glassy SiO2 of low density, one CH4 molecule, most favorable site in one cell, center to nearest glass atom 3.5 Å before insertion, shortest contact after insertion 2.76 Å for H–O / rev-vdW-DF2 on r²SCAN+rVV10 geometries (remark: not checked against measurements; the glass is a bond-switching model) / solution energy (relative to the free gas, negative if bound) -0.29 eV
OH adsorbed on amorphous Si2N2O with 1.7 NH2, 3.4 OH and 3.4 NH per nm², molecular adsorption, coverage 0.85 nm⁻² / HSE06-D3//r²SCAN+rVV10 (remark: not checked against measurements; one small patch, and a learned potential made the glass; the surface is metastable, as it has a lower form; a bond of the surface opens) / adsorption energy (negative if bound) -2.21 eV
Mg and Si co-doped wurtzite GaN (12.5% and 12.5% of cation sites, respectively), zero external stress, random alloy modelled by one Ga36Mg6Si6N48 SQS, no domain walls / r²SCAN+rVV10 (remark: not checked against measurements) / e33 0.88 C m⁻² / e31 -0.44 C m⁻² / e15 -0.31 C m⁻² / piezoelectric stress constant e31,f of a clamped thin film -0.68 C m⁻²
non-crystalline Ru80Si20, static configuration from a melt quench / LDA + Kubo-Greenwood on PBEsol geometries (remark: the same calculation in r2SCAN missed its lab check on glasses; a learned potential made the glass) / ρ_0 124 μΩ-cm
unsupported (11-20) slab of corundum-type α-Al2O3 (space group R-3c) containing 5 cation layers, 4.8 x 4.8 x 13.0 Å reference cell for hkl, uncovered surfaces / r²SCAN+rVV10 (remark: not checked against measurements) / tensile (+) or compressive (−) surface stress along the cell's 5.12 Å axis 0.50 N/m / surface stress f_⊥ (perpendicular to the 5.12 Å cell edge, positive for tension) 3.39 N/m / magnitude of the shear component of the surface stress along the 5.12 Å axis 1.28 N/m
HfO2(-111) (monoclinic, hydroxylated, 2.3 terminal OH nm⁻² + 2.3 bridging OH nm⁻²), F atom (in CHF; bonded to C) of reacted CF2 (split into CHF (with H from the slab, on O) and F (on Hf)), adsorbed at an areal density of 0.76/nm² / r²SCAN ΔSCF on r²SCAN+rVV10 geometries (remark: not checked against measurements; other products may be lower) / F 1s binding-energy shift excluding final-state relaxation, relative to F bound to C in gaseous CF2 -0.08 eV
cluster of 4 Cu atoms on the clean rutile TiO2(110) surface, most stable cluster geometry obtained, surface reaction not included / rev-vdW-DF2 (remark: the same calculation in r2SCAN+rVV10 missed its lab check; the program warned about an electronic state; depends on the slab's thickness) / island binding energy per atom with respect to well-separated adatoms (> 0 if bound) 0.46 eV / ΔE for detaching one adatom to infinite separation on the surface 0.43 eV / formation energy per atom with respect to bulk metal 1.31 eV / average energy per atom needed to remove all atoms of the cluster from the surface to vacuum as free atoms 2.28 eV / E_frag (2 + 2 atoms, fragments adsorbed) 0.34 eV
non-crystalline In–Ga–Zn oxide with [In]:[Ga]:[Zn] = 1:3:2, In atom (neighbours O at 2.11, 2.15, 2.19, 2.20, 2.24 and 2.28 Å; nearest metal Ga at 3.01 Å), non-defective cell, melt-quench realization 5 / r²SCAN ΔSCF (remark: not checked against measurements; a learned potential made the glass) / In 3d core-level binding energy shift relative to the In average in the defect-free film 0.07 eV
the reaction CH2NC* → CH2* + CN* on Si-terminated CoSi2(111) / optB88-vdW//rev-vdW-DF2 (remark: not checked against measurements) / reaction energy E_rxn, non-interacting separate adsorbates -0.18 eV
w-Al0.75Sc0.25N:In with In at 8.33% of cation sites, σ = 0, single SQS configuration, Al32Sc12In4N48 / r²SCAN+rVV10 / clamped static relative permittivity perpendicular to the c axis 9.34 / static k value along c at fixed strain 12.09
B(OH)2 + Cl⁺ + 2e⁻ channel in the electron ionization of gas-phase BCl(OH)2 / ωB97M-V//ωB97X-D3(BJ) (remark: not checked against measurements) / minimum energy thermochemically required for the reaction at 0 K 18.28 eV
beta-Ga2O3, point defect C_O, O site, CN = 4 (Ga), d_avg = 2.01 Å, M = 1 μB (q = -1), 0 μB (q = -2), metastable at q = -1 / r²SCAN (remark: the host also self-traps holes; such barriers missed their lab check, and real ones can be far lower) / Marcus barrier height for hole trapping at the defect with charge -2 0.58 eV
Au⁺ + Cl + 2e⁻ channel of gas-phase AuCl electron ionization / ωB97M-V//ωB97X-D3(BJ) (remark: not checked against measurements) / minimum energy thermochemically required for the reaction at 0 K 11.87 eV
the gas-phase dissociative electron attachment e⁻ + SiCl3(NHMe) → SiCl3 + NHMe⁻ / B2GP-PLYP-D3(BJ)//ωB97X-D3(BJ) (remark: not checked against measurements) / minimum energy thermochemically required for the reaction at 0 K 4.05 eV
Al3Zr (I4/mmm), off-center H on Al's site, Al 4e site, D0_23 structure / r²SCAN / relaxation volume in a 200-site supercell -2.2 Å³ / separation between the defect atom and its nearest Al neighbour 1.91 Å / distance of the H defect atom from the centre of its site 1.30 Å / Bader charge of the H defect atom -0.73 e
TiN(001)/m-HfO2(010)/TiN(001) stack with 7.5 extra O atoms per nm², Hf atom (bonded to 5 O at 1.99 to 2.13 Å; 2.1 Å from the defect's centre; 3.1 Å into the monoclinic HfO2(010) from the electrode's outer plane) at an O vacancy (1.6 Å into the monoclinic HfO2(010) from the electrode's outer plane) in a stack / r²SCAN ΔSCF (remark: atoms' shifts narrowly missed their lab check; one small model of the interface; a lower structure may be missing; a final state screened by an electron from the metal, up to 1 eV under the poorly screened one; the oxide's binding energies are probably too high) / E_B^F(Hf 4f, solid) − E_B^V(Hf 4f, HfF4 gas) -8.65 eV
beta-Si3N4, Ge_Si-H_i complex, charge -1, Cs symmetry, atom: the defect's H, with 1 N as neighbours / r²SCAN / highest single-atom vibrational wavenumber with all other atoms frozen 3428 1/cm / single-atom vibrational frequency along the axis of intermediate stiffness with all other atoms frozen 1053 1/cm / ν̃_E (softest axis, all other atoms fixed) 475 1/cm
Ti(CH3C(CH2)CH3)CpCl2 adsorbed on Al-terminated γ-TiAl(110) / optB88-vdW//rev-vdW-DF2 (remark: the same calculation in rev-vdW-DF2 missed its lab check) / reaction energy to form it from solid titanium and gaseous CH4, HCl and H2 4.13 eV
single F impurity on a lattice site in the uppermost plane of the stepped (321) surface of Mo, F does not stay on-site when relaxed / rev-vdW-DF2 (remark: this method missed its lab check on pure metals; metastable, as the impurity lies lower away from the site) / substitution energy of F for Mo (F referenced to gas-phase HF minus ½ H2, Mo to solid Mo) -1.30 eV / segregation energy E_seg with respect to the same type of site at a depth of 4.0 Å (negative if this site is favoured) -4.96 eV
tetragonal (P42/nmc) Hf0.5Zr0.5O2 with Ca on 3.12% of the cation sites and compensating vacancies on 1.56% of the O sites, clamped to the polar phase's (111) plane at -2% biaxial strain, in its own lowest orientation, one quasi-random Zr16Hf15CaO63 cell / r²SCAN+rVV10 (remark: not checked against measurements; the tetragonal cell is distorted, and is tetragonal only on average) / orientationally averaged ε_∞ 4.86
vacant O site with nitrogen introduced, located close to where amorphous Al2O3 meets the (001) face of bixbyite In2O3, distance to interface 1: 4.7 Å, bixbyite In2O3 side / HISS (remark: one site in one model; shallow levels aren't counted) / equilibrium charge state (E_F at the VBM of bixbyite-phase In2O3) 3 e / ground-state defect charge q for ε_F at the conduction-band minimum of In2O3 (bixbyite) -1 e
TiO2 (anatase, 16 f.u.) with Ti partially replaced by 1 Sr and 2 Ta, stress-free C2 structure, lowest-energy arrangement identified / r²SCAN+rVV10 (remark: not checked against measurements) / mean tantalum–ligand distance 1.961 Å / shortest Ta bond length 1.890 Å / Ta effective coordination number 5.9 / maximum displacement d_max of Ta from its ideal site 0.19 Å / mean titanium–ligand distance 1.940 Å / shortest Ti bond length 1.756 Å
Al(NMe2)3 adsorbed on bare cubic TaN(100), distorted, molecular adsorption, coverage 0.65 nm⁻² / vdW-DF2 (remark: the same calculation in r2SCAN+rVV10 missed its lab check; the clean slab has a lower form in this method; the thin slab distorts; counts from the monomer, though the vapour can be largely dimers; the surface is metastable, as it has a lower form) / adsorption energy (negative if bound) -2.94 eV
CaNi4B (P6/mmm), relaxed using the r2SCAN functional / HSE06 + Boltzmann transport with a constant mean free path (remark: not checked against measurements) / orbital magnetoresistance with the field perpendicular to the current (three-axis average, field × mean free path = 100 T nm) 1.1 % / orbital magnetoresistance with the field perpendicular to the current (three-axis average, field × mean free path = 1000 T nm) 40 % / longitudinal Lorentz-force magnetoresistance Δρ/ρ_0 (three-axis mean, B × mean free path = 100 T nm) 0.33 % / longitudinal Lorentz-force magnetoresistance Δρ/ρ_0 (three-axis mean, B × mean free path = 1000 T nm) 8.5 %